Simulation summary

| Compound | Space group | Case | Method | Remark | Result |
|---|---|---|---|---|---|
| Ir2Ni8Zn(001) surface | C2/m | 10.9 Å film | GGA-PBEsol | - | density of states N(E) averaged over approximately E_F ± 0.2 eV 1.412 states/eV per atom; spin polarization near the Fermi level -28.17 %; largest local magnetic moment (spin contribution) 0.868 μ_B |
| Au4In2Sb(0001) surface | R-3m | 13.2 Å film | HSE | - | density of states N(E) averaged over approximately E_F ± 0.2 eV 0.305 states/eV per atom |
| MnCo3Al4(110) surface | P4/mmm | 8.0 Å film | GGA-PBEsol | - | density of states N(E) averaged over approximately E_F ± 0.2 eV 0.672 states/eV per atom; spin polarization near the Fermi level -11.26 %; largest local magnetic moment (spin contribution) 2.814 μ_B |
| YbAu2(110) surface | I4/mmm | 7.8 Å film | r2SCAN+D4 | doubtful | density of states N(E) averaged over approximately E_F ± 0.2 eV 0.261 states/eV per atom |
| Y6C2N | C2/m | - | BEEF-vdW | - | density of states N(E) averaged over approximately E_F ± 0.2 eV 0.833 states/eV per atom |
| Nb3Al2(100) surface | P4/mbm | 13.9 Å film | r2SCAN+SOC | - | density of states N(E) averaged over approximately E_F ± 0.2 eV 0.628 states/eV per atom |
| Ru2CoAl3(100) surface | P4/nmm | 4.1 Å film | r²SCAN | - | density of states N(E) averaged over approximately E_F ± 0.2 eV 0.843 states/eV per atom; spin polarization near the Fermi level -17.08 %; largest local magnetic moment (spin contribution) 1.588 μ_B |
| TiGa2(001) surface | I41/amd | 18.1 Å film | HSEsol | - | density of states N(E) averaged over approximately E_F ± 0.2 eV 0.280 states/eV per atom |
| Sc5Ag4Zn(110) surface | P4/mmm | 4.8 Å film | HSE | - | density of states N(E) averaged over approximately E_F ± 0.2 eV 0.849 states/eV per atom |
| Mg3Ag2Ga9(010) surface | C2/m | 9.6 Å film | GGA-PBEsol | doubtful | density of states N(E) averaged over approximately E_F ± 0.2 eV 0.415 states/eV per atom |
| Mg7In2Ga2 | C2/m | (100) surface, 6.8 Å film | WC | - | density of states N(E) averaged over approximately E_F ± 0.2 eV 0.455 states/eV per atom |
| YRh2B2C | I4/mmm | (100) surface, 7.5 Å film | SCAN+rVV10 | - | density of states N(E) averaged over approximately E_F ± 0.2 eV 0.298 states/eV per atom |
| ScTiIr | - | slab cut parallel to the (001) plane, about 8 Å thick (on the ordered crystal's own axes), with La for the outermost Sc | HSEsol | - | density of states N(E) averaged over approximately E_F ± 0.2 eV 0.520 states/eV per atom; spin polarization near the Fermi level -5.10 %; largest local magnetic moment (spin contribution) 0.636 μ_B |
| Ti2Co2Pd | P4/mbm | (101) surface, 6.6 Å film | HSE | - | density of states N(E) averaged over approximately E_F ± 0.2 eV 0.373 states/eV per atom |
| Nb4Ru5Co(110) surface | C2/m | 11.9 Å film | HSE | - | density of states N(E) averaged over approximately E_F ± 0.2 eV 0.512 states/eV per atom |
| CoAl2Si2 | C2/m | - | HISS | - | density of states N(E) averaged over approximately E_F ± 0.2 eV 0.218 states/eV per atom |
| Y6GaAs2 | - | slab cut parallel to the (10-10) plane, about 14 Å thick (on the ordered crystal's own axes), with La for the outermost Y | HSE12s | - | density of states N(E) averaged over approximately E_F ± 0.2 eV 0.932 states/eV per atom |
| Cs2Rh2NiS4 | - | (110) film, about 8 Å thick (on the ordered crystal's own axes), with Se for the outermost S | r²SCAN | - | density of states N(E) averaged over approximately E_F ± 0.2 eV 0.624 states/eV per atom; spin polarization near the Fermi level -38.28 %; largest local magnetic moment (spin contribution) 0.568 μ_B |
| TaNb9 | P4/mmm | (101) surface, 12.8 Å film | HISS | - | density of states N(E) averaged over approximately E_F ± 0.2 eV 0.845 states/eV per atom |
| TaMo2S6 | Cm | ultrathin sheet, 2 layers | GGA-PBEsol | - | density of states N(E) averaged over approximately E_F ± 0.2 eV 0.324 states/eV per atom |
| La2ZnSi(010) surface | P21/m | 6.2 Å film | HSE | - | density of states N(E) averaged over approximately E_F ± 0.2 eV 0.740 states/eV per atom |
| Co3NiO8 | R-3m | sheet, 1 layer | rVV10 | - | density of states N(E) averaged over approximately E_F ± 0.2 eV 0.629 states/eV per atom; spin polarization near the Fermi level -90.37 %; largest local magnetic moment (spin contribution) 0.743 μ_B |
| Ag2HgGeSeTe3 | Cm | - | vdW-DF2 | - | density of states N(E) averaged over approximately E_F ± 0.2 eV 0.079 states/eV per atom |
| MnCoGa(110) surface | I4mm | 10.4 Å film | r²SCAN | - | density of states N(E) averaged over approximately E_F ± 0.2 eV 0.282 states/eV per atom; spin polarization near the Fermi level 52.90 %; largest local magnetic moment (spin contribution) 3.851 μ_B |
| ScPdIn2(110) surface | C2/m | 9.0 Å film | GGA-PBEsol | - | density of states N(E) averaged over approximately E_F ± 0.2 eV 0.628 states/eV per atom |
| Ti2CrCo(110) surface | P4/mmm | 4.2 Å film | GGA-PBEsol | - | density of states N(E) averaged over approximately E_F ± 0.2 eV 1.224 states/eV per atom |
| Sc3CuZn3Si2 | P-62m | (10-10) surface, 5.5 Å film | GGA-PBEsol | - | density of states N(E) averaged over approximately E_F ± 0.2 eV 0.608 states/eV per atom |
| TiPt3 | I4/mmm | (100) surface, 7.8 Å film | r²SCAN | - | density of states N(E) averaged over approximately E_F ± 0.2 eV 0.795 states/eV per atom |
| Ta2Mo5 | R-3m | - | HSE | - | density of states N(E) averaged over approximately E_F ± 0.2 eV 0.340 states/eV per atom |
| Pt6Ni5Al(100) surface | C2/m | 19.4 Å film | r²SCAN | - | density of states N(E) averaged over approximately E_F ± 0.2 eV 0.831 states/eV per atom; spin polarization near the Fermi level -55.59 %; largest local magnetic moment (spin contribution) 0.984 μ_B |
| MgZrRh(001) surface | Pnma | 16.3 Å film | r2SCAN+rVV10 | - | density of states N(E) averaged over approximately E_F ± 0.2 eV 0.667 states/eV per atom |
| Ca2Mg3Y | P4/mmm | (110) surface, 10.8 Å film | HSE | - | density of states N(E) averaged over approximately E_F ± 0.2 eV 0.688 states/eV per atom |